Crystal & Space group & System & Method & Remark & Result \\
\hline
W4Ti2CN5 & P3m1, no. 156 & neutral missing nitrogen atom (site 1 of 5), 48-atom simulation cell & r²SCAN+SOC & - & density of states within about 0.4 eV of the Fermi level 0.370 states/eV per atom \\
TlFrCl3 & - & (110) slab, about 8 Å thick, with fluorine in place of the outermost chlorine & DFT-HSE06 & - & electron affinity 3.5 eV \\
ZrYB4(11-20) surface & P6/mmm, no. 191 & 9.6 Å thick & DFT (LDA) & doubtful: it includes the strain energy of another functional's geometry & surface energy 3.4 J/m2 \\
SrCoGe2 & R-3m & (11-20) surface, 6.0 Å film & PET-OMat-S (machine-learned potential) & - & surface energy 0.8 J/m2 \\
Pt2Mo3W3 & P4mm, no. 99 & palladium-for-platinum substitution (next to 4 Mo and 8 W), sublattice concentration 1/8 & PET-OMat-S (machine-learned potential) & - & substitution energy 0.8 eV \\
RhLa8Ge5 & I-4, no. 82 & neutral interstitial nitrogen atom, 28-atom simulation cell & PBEsol+DMFT & - & largest lasting moment of a d shell in the paramagnet 0.024 μB; largest instantaneous moment of a d shell 1.228 μB \\
Pd4Nb5As4 & I4/m, no. 87 & - & DFT-PBEsol & - & calculated band gap 0.0 eV \\
Mo7V & R-3m, no. 166 & neutral missing vanadium atom, 32-atom simulation cell & DFT-r2SCAN & - & density of states within about 0.4 eV of the Fermi level 0.584 states/eV per atom \\
VCs2Br6 & Fm-3m, no. 225 & lead-for-vanadium substitution, sublattice concentration 1/4 & DFT-PBEsol & doubtful & calculated widest gap near the Fermi level 0.554 eV \\
InAu2Sb & Pmmn & (100) surface, 4.4 Å film & DFT (LDA) & doubtful: it includes the strain energy of another functional's geometry & surface energy 1.0 J/m2 \\
Pb2Ca2SbBiS & I4mm, no. 107 & - & DFT-PBEsol & - & energy of formation -0.6 eV/atom \\
Ni3Mn(100) surface & I4/mmm, no. 139 & 3.5 Å thick & vdW-DF2 & not the ground state & work function 4.2 eV \\
LaYNi4Sn2 & P-6m2 & - & PET-OMat-S (machine-learned potential) & - & lowest optical phonon at the zone centre (negative if imaginary) 76.99 cm⁻¹ \\
ZnHg2Cd3Se6 & Pm, no. 6 & arsenic-for-selenium substitution (site 5 of 6), sublattice concentration 1/12 & N12 & doubtful & net spin moment of the cell 0.439 μB; largest spin moment on one atom 0.079 μB \\
ZrTiPb2O6 & Pmm2, no. 25 & - & DFT-r2SCAN & - & volume 14 Å³/atom \\
AlNiHf(10-10) surface & P-62m, no. 189 & 17.7 Å thick & v2-sregTM & - & density of states within about 0.2 eV of the Fermi level 0.516 states/eV per atom \\
InTlAg2S4 & I-4, no. 82 & - & DFT-HSE06 & - & calculated band gap 1.0 eV \\
half-Heusler NiTiGe & - & - & MACE-MPA-0 (machine-learned potential) & - & shear modulus (Hill average) 66.22 GPa; Young's modulus (Hill average) 171.4 GPa; elastic constant C11 211.5 GPa; elastic constant C12 102.6 GPa; elastic constant C44 75.49 GPa; Poisson's ratio (Hill average) 0.294 \\
In2Rh & - & (10-10) slab, about 13 Å thick, with gallium in place of the outermost indium & DFT-PBEsol & - & mean distance to the nearest neighbour 2.625 Å; height between the outermost atoms 10.65 Å; distance from a replaced site to the nearest atom of the rest of the film 2.458 Å \\
iron diindium tetraselenide (FeIn2Se4) & I-42m, no. 121 & (101) surface plane, 10.3 Å thick & r²SCAN+rVV10 & - & electron affinity 4.9 eV \\
V2W2S5Te3 & Pm, no. 6 & - & r²SCAN-L & doubtful: it includes the strain energy of another functional's geometry & energy of formation -0.6 eV/atom \\
GaCu2Y2(110) surface & Cmmm, no. 65 & 11.6 Å thick & DFT-r2SCAN & - & mean distance to the nearest neighbour 2.653 Å; distance between the film's outermost nuclei 10.27 Å; shortest distance between two atoms 2.462 Å \\
Ga2MoTa3C2(11-20) surface & P3m1, no. 156 & 4.6 Å thick & DFT-r2SCAN & - & density of states within about 0.2 eV of the Fermi level 0.469 states/eV per atom \\
ZrTi2Nb2N5 & I4mm & (110) surface, 6.5 Å film & DFT-r2SCAN & doubtful & density of states within about 0.2 eV of the Fermi level 0.428 states/eV per atom \\